Simulation summary

reaction Ir(C2H4)2(acac)* → Ir(CH3C(O)CC(CH3)O)(C2H4)2* + H* on Ir(111) precovered with 5.6 CO per nm², 1.61 nm² cell, acac: acetylacetonate by rev-vdW-DF2 (remark: this method missed its lab check on clean surfaces' barriers; the barrier may be too high, as the path starts above the reactants' lowest state; it binds differently on the clean surface) -> energy of the transition state less that on the clean surface, both relative to the gas 1.12 eV
reaction AlH3(N(CH3)3)* → AlH2(N(CH3)3)* + H* on a ruthenium (0001) surface precovered with 11.8 F nm⁻², periodic surface cell of 1.02 square nanometres by rev-vdW-DF2 (remark: this method missed its lab check on clean surfaces' barriers; the saddle has no imaginary mode on a rigid slab; the saddle is mainly another motion than the bond's breaking; the clean surface's value is doubtful) -> energy of the transition state less that on the clean surface, both relative to the gas -0.27 eV
elementary step (CH3)3CNH2* → (CH3)3CNH* + H* over Mo(110) in the presence of 1.7 adsorbed PhEt molecules per nm², 1.75 nm² cell, PhEt: ethylbenzene by rev-vdW-DF2 (remark: this method missed its lab check on clean surfaces' barriers; the barrier may be too high, as the path starts above the reactants' lowest state; the layer rearranges into a higher form than its reference, and a lower one may exist; the search may have missed a lower arrangement of the layer; the clean surface's cell may differ in width) -> energy of the transition state less that on the clean surface, both relative to the gas 0.45 eV
the reaction Rh(MeCp)(chd)* → Rh(cyclo[CH2CHCHCHCHCH])(MeCp)* + H* on Rh(211) precovered with 1.7 (MeCp) per nm², 1.78 nm² cell, chd: 1,3-cyclohexadiene by optB88-vdW//rev-vdW-DF2 (remark: the same calculation in rev-vdW-DF2 missed its lab check on clean surfaces' barriers; the layer has a lower arrangement that the search missed; the barrier may be too high, as the path starts above the reactants' lowest state; the saddle has no imaginary mode on a rigid slab; DFT didn't follow the whole path; the clean surface's value is doubtful) -> energy of the transition state less that on the clean surface, both relative to the gas 1.51 eV